{"compound": "hydroxylated monoclinic ZrO2(-111), with 4.5 bridging OH per nm²", "system": "surface Zr atom (bonded to 6 O, and to As of the adsorbate; 1.6 Å below the adsorbate-free surface's top heavy atom) beside intact adsorbed AsH3, coverage 0.75 per nm²", "method": "r2SCAN+rVV10", "shortest bond length Zr-O [Å]": 2.01, "longest bond length Zr-O [Å]": 2.33, "bond length Zr-As (to the adsorbate) [Å]": 3.09}